Simulation summary

Task: estimate the r2SCAN+rVV10 result for the (111) surface of tetragonal NbS (P4/nmm).
Answer: work function 3.90 eV

Task: estimate the r2SCAN+rVV10 result for trigonal Ca2CdO3 (P-3m1).
Answer: energy of formation -2.63 eV/atom

Task: estimate the r²SCAN result for MoFeP (Pnma).
Answer: density 8.48 g/cm³, energy above competing phases 16 meV/atom, cohesive energy 5.02 eV/atom and states at Fermi level 0.37 per eV per atom

Q: What does r²SCAN give for orthorhombic Sr6Mn2TiGe3O18 (Cmmm)?
A: The volume is 11.1 Å³/atom.

Q: What does r2SCAN+rVV10 give for rhombohedral Ca2Mg2Zn4As2Te3Se2 (R3m)?
A: The volume is 24.1 Å³/atom.

Q: What does HSE give for NaSiBO4 (Pca21)?
A: The computed band gap is 7.53 eV.

Task: estimate the r²SCAN result for trigonal Hg4Zr12N11 (P-3m1).
Answer: energy of formation -1.59 eV/atom

Q: What does r2SCAN+U+rVV10 give for tetragonal GeTaMoO6 (P42nm)?
A: The density is 7.49 g/cm³ and the energy above competing phases is 23 meV/atom.

Q: What does r²SCAN give for Gd4Bi2O9 (P-3m1)?
A: The energy of formation is -2.85 eV/atom.

Task: estimate the HSE result for tetragonal Mg4VO5 (I4/m).
Answer: computed band gap 3.25 eV

Q: What does r²SCAN give for the (011) surface of CuPS (Pnma)?
A: The work function is 5.29 eV.

Q: What does r2SCAN, with faces that a learned potential relaxed and DFT didn't give for cubic Gd3Sb5O12 (I-43m)?
A: The formation energy of a 5 nm particle, from slabs that a learned potential relaxed and DFT didn't is -2.239 eV per atom.

Q: What does r²SCAN give for triclinic Mo8NiP3 (P1)?
A: The volume is 14.1 Å³/atom.

Task: estimate the the study of doping limits (r2SCAN+rVV10, against HSE06's band edges) result for orthorhombic SnTe (Pnma).
Answer: n-type doping limit below the conduction-band bottom -0.19 eV and p-type doping limit above the valence-band top -0.46 eV

Task: estimate the HSE result for Hf11WN16 (P-4).
Answer: density 13.05 g/cm³ and energy above competing phases 161 meV/atom

Task: estimate the r2SCAN+rVV10 result for trigonal Sc9Sn2N8 (P-3m1).
Answer: net moment 0.00 μB/atom

Q: What does the study of adsorption in HSE06+D4 (starting from r2SCAN's structures) give for the (101) surface of MnSnAs2 (I-42d)?
A: The adsorption energy of O by HSE06+D4 is 0.55 eV, the adsorption energy of CO by HSE06+D4 is -0.49 eV and the adsorption energy of O less that of CO by HSE06+D4 is 1.04 eV.

Task: estimate the GGA-PBEsol result for rhombohedral Ti2CN (R-3m).
Answer: resistivity at 300 K of a square wire 8 nm wide 23.3 μΩ cm

Task: estimate the r2SCAN+rVV10 result for Cs2Ca6Au2PbSb3 (P4mm).
Answer: shear modulus 14 GPa and Young's modulus 35 GPa

Q: What does r²SCAN give for tetragonal BaWO4?
A: The energy of formation is -2.88 eV/atom.
Experiment gives BaWO4 (I41/a) a formation enthalpy of -407 kcal/mol (298 K).

Q: What does r²SCAN give for hexagonal Ir6Ge2B (P-62m)?
A: The density is 18.01 g/cm³, the energy above competing phases is 269 meV/atom, the cohesive energy is 6.25 eV/atom and the states at Fermi level is 0.75 per eV per atom.

Task: estimate the the study of adsorption in HSE06 (starting from r2SCAN's structures) result for the (101) surface of tetragonal Ni3CuZn4 (I4/mmm).
Answer: adsorption energy of H by HSE06 -0.64 eV

Q: What does r²SCAN give for monoclinic La3InO6 (P21/c) (remark: without LO-TO splitting)?
A: The top optical phonon is 584 cm-1.

Task: estimate the GGA-PBEsol result for tetragonal Ti2V10W3Ag5 (P4/mmm).
Answer: density 9.62 g/cm³, energy above competing phases 19 meV/atom and states at Fermi level 1.00 per eV per atom

Task: estimate the HSE06+D3 result for Cs3CaMgZnAs3 (Aem2).
Answer: energy of formation -0.79 eV/atom

Q: What does r²SCAN give for tetragonal Rb2MgAlGe2 (P-4m2)?
A: The energy of formation is -0.21 eV/atom.

Task: estimate the r²SCAN result for rhombohedral KNa2LaPd6B2 (R-3m).
Answer: share of the equilibrium shape on {0001} 62 %

Q: What does r²SCAN give for the (001) surface of Ta8Mo4AsSe23 (Cm) (slab: large)?
A: The adsorption energy of H by r2SCAN is -0.71 eV.

Q: What does r2SCAN+U give for tetragonal RaCuO2 (P42/mmc)?
A: The bulk modulus is 105 GPa.

Task: estimate the r2SCAN+rVV10, from the elastic constants result for tetragonal ordered Hg0.45Cd0.45Zn0.1Te0.2S0.8 (P-4).
Answer: longitudinal sound speed of a polycrystal 3.55 km/s, shear sound speed of a polycrystal 1.58 km/s and Debye temperature from the elastic constants 177 K

Task: estimate the r²SCAN result for the v(Cu)× defect in monoclinic Zr3Pt2CuIn2Sb (Cm).
Answer: change of the net moment by a vacancy 0.00 μB

Task: estimate the HSE06+D3 result for trigonal TlYSe2 (P-3m1).
Answer: computed band gap 0.73 eV